Computed values

We ran PBEsol on diffusion of the pair of substitutional F and a vacancy on N sites along the (10-12) twin boundary in WC-type TaN (remark: not checked against measurements) and found that its ΔE_seg (reference: same defect in bulk TaN, negative = segregation favored) is -4.94 eV.